We ran DFT (r2SCAN) on Co4NiSi10 in C2/m and found that its average DOS within approximately ±0.4 eV of the Fermi level is 0.262 states/eV per atom.

We ran GFN1-xTB (tight binding) on SiC in #8 and found that its average DOS within approximately ±0.4 eV of the Fermi level is 0.130 states/eV per atom.

When InGa3PBiSb2 in #8 is calculated with DFT-PBE, the average DOS within approximately ±0.4 eV of the Fermi level is 0.089 states/eV per atom and the energy of mixing ΔE_mix (reference states: InGa3PSb3 and InGa3PBi3, both in space group R3m) is 4.662 meV/atom.

We ran DFT-PBEsol on Cr3Si in #225 and found that its average DOS within approximately ±0.4 eV of the Fermi level is 0.958 states/eV per atom and its spin polarisation near the Fermi level is -8.31 %.